Computed values

rev-vdW-DF2 predicts that a bilayer of α-In2Se3-type Ga2Se3 (fourfold side down) on α-In2Se3-type Ga2Se3 (fourfold side up) in AcBbA AcCbA stacking (atomic planes listed from the bottom, A/B/C for anions and a/b/c for cations) (remark: not checked against measurements; sensitive to the choice of valence shells) has an energy relative to AcBbA BaAcB stacking of 69.69 meV per unit cell and an interlayer spacing d (between the facing atomic planes) of 3.892 angstrom. HSE06-D3(BJ) on r2SCAN+rVV10 geometries gives a bilayer of α-In2Se3-type In2S3 (fourfold side down) on α-In2Se3-type In2S3 (fourfold side up) in AcBbA CbBaC stacking (atomic planes listed from the bottom, A/B/C for anions and a/b/c for cations) (remark: not checked against measurements; a layer's own planes slip at some shifts, so it may keep its form only by symmetry; sensitive to the layer spacing, which this method didn't relax) an energy relative to AcBbA BaAcB stacking of -0.90 meV per unit cell.